| crystal | symmetry | theory | remark | result |
|---|---|---|---|---|
| ordered WSe1.6Te0.4 | P3m1, No. 156 | rev-vdW-DF2 | doubtful: the cell isn't fully relaxed | average DOS within approximately ±0.4 eV of the Fermi level 0.438 states/eV per atom |
| VNi2Si3 | Ibam | r²SCAN | - | average DOS within approximately ±0.4 eV of the Fermi level 0.480 states/eV per atom; ΔE relative to the P-4m2 configuration 84.62 meV/atom |